Calculated properties

Compound, Symmetry, Method, Magnetization M [μ_B/atom]
Th3P4-type La3Te4, -, GGA-PBE, 0.00
monoclinic HgIBr (mercury(II) bromide iodide), P2_1/m, r2SCAN+D4, 0.00
Gd(OH)S, P21/m, r2SCAN+rVV10, 0.00
K2Pt4Ge2F, R-3m, r²SCAN, 0.00
Ca2CoNbO6, P21/c, r²SCAN, 0.00
cubic CoCl2 (cobalt(II) chloride), Fd-3m, r2SCAN+rVV10, 0.00
hexagonal ThRb2F6, P-62m, GGA-PBE, 0.00
Hf3(BO3)4, R32, GGA-PBE, 0.00
monoclinic MnH2PO5, Cc, r2SCAN+U+rVV10, 0.00
orthorhombic NiTiH, Pmma, r²SCAN, 0.30
tetragonal Bi4Pt3La2Sr, I-42d, r²SCAN, 0.00
rhombohedral GdCsO2, R-3m, r²SCAN, 0.00